CNaO5Pu (P63/mmc), +3.6% biaxial strain in the (11-20) plane, other dimensions held
functional: DFT (PBEsol)
mean distance to the nearest neighbour: 1.683 Å
shortest distance from Na to its first shell of neighbours: 2.912 Å
longest distance from Na to its first shell of neighbours: 3.099 Å

gamma-molybdenum monocarbide, +1.5% biaxial strain in the (0001) plane, other dimensions held
functional: DFT (r2SCAN)
mean distance to the nearest neighbour: 2.212 Å
shortest distance from Mo to its first shell of neighbours: 2.212 Å
longest distance from Mo to its first shell of neighbours: 2.212 Å